Calculated properties

V2RhC (P63/mmc), (11-20) surface, 5.7 Å film by LDA → near-Fermi-level density of states (DOS, window half-width ≈ 0.2 eV) 1.021 states/eV per atom
Hf5CN4 (I4/mmm, tetragonal), (001) face, 11.3 Å thick film by LDA (VWN) → near-Fermi-level density of states (DOS, window half-width ≈ 0.2 eV) 0.336 states/eV per atom
Co2In3 intermetallic (P-3m1, trigonal), (10-10) face, 11.3 Å thick film by GGA-PBEsol → near-Fermi-level density of states (DOS, window half-width ≈ 0.2 eV) 1.042 states/eV per atom, degree of spin polarisation around E_F -23.39 %, largest single-site spin moment (m_max) 1.049 μ_B
magnesium silicide Mg3Si2, thin (100)-oriented layer, thickness ~8 Å, Zn replacing the outermost Mg atoms by HSE → near-Fermi-level density of states (DOS, window half-width ≈ 0.2 eV) 0.220 states/eV per atom
ZrAuIn intermetallic (P-62m, hexagonal) by BEEF-vdW → near-Fermi-level density of states (DOS, window half-width ≈ 0.2 eV) 0.536 states/eV per atom
iron arsenide Fe3As (Pm-3m, cubic), (111) face, 8.3 Å thick film by GGA-PBEsol → near-Fermi-level density of states (DOS, window half-width ≈ 0.2 eV) 0.959 states/eV per atom, degree of spin polarisation around E_F -8.26 %, largest single-site spin moment (m_max) 2.309 μ_B, magnetocrystalline anisotropy energy (positive for an easy axis) 0.027 meV/atom, magnetocrystalline anisotropy energy per unit film area (positive for an easy axis) 0.314 mJ/m², μ_orb of the most magnetic element 0.054 μ_B
Ti3In intermetallic (Pm-3m, cubic) by r2SCAN+SOC → near-Fermi-level density of states (DOS, window half-width ≈ 0.2 eV) 1.018 states/eV per atom
platinum telluride PtTe2 (P6_3mc, hexagonal), 2D sheet, 3-layer-thick film by r2SCAN+D3(BJ) → near-Fermi-level density of states (DOS, window half-width ≈ 0.2 eV) 0.235 states/eV per atom
barium platinum aluminum phosphide Ba2Pt6AlP (R-3m, rhombohedral), (11-20) face, 13.1 Å thick film by r2SCAN+SOC → near-Fermi-level density of states (DOS, window half-width ≈ 0.2 eV) 0.453 states/eV per atom
NiGe2 (Fm-3m), (311) surface, 8.5 Å film by r²SCAN → near-Fermi-level density of states (DOS, window half-width ≈ 0.2 eV) 0.386 states/eV per atom
CaCu2Al (R3m) by HSE12s → near-Fermi-level density of states (DOS, window half-width ≈ 0.2 eV) 0.397 states/eV per atom, avg. Fermi velocity v_F 7.437 10⁵ m/s
niobium chromium telluride NbCrTe5 (P2_1/m, monoclinic), (010) face, 9.6 Å thick film by r²SCAN → near-Fermi-level density of states (DOS, window half-width ≈ 0.2 eV) 0.322 states/eV per atom, degree of spin polarisation around E_F 67.91 %, largest single-site spin moment (m_max) 3.436 μ_B
silver telluride Ag2Te3 (Immm, orthorhombic), (001) face, 9.9 Å thick film by MS-B86bl (remark: doubtful) → near-Fermi-level density of states (DOS, window half-width ≈ 0.2 eV) 0.220 states/eV per atom
Y2ScZr3N6 (C2/m), (010) surface, 14.7 Å film by BEEF-vdW → near-Fermi-level density of states (DOS, window half-width ≈ 0.2 eV) 0.402 states/eV per atom
TaPt2 intermetallic, thin (001)-oriented layer, approximately 8 Å in thickness, {11-20}-oriented in the parent hexagonal frame, vanadium in place of the outermost tantalum by PBEsol+D3(BJ)-ATM → near-Fermi-level density of states (DOS, window half-width ≈ 0.2 eV) 0.689 states/eV per atom
Sr2Cu intermetallic (C2/m, monoclinic), (010) face, 8.6 Å thick film by HSE → near-Fermi-level density of states (DOS, window half-width ≈ 0.2 eV) 0.815 states/eV per atom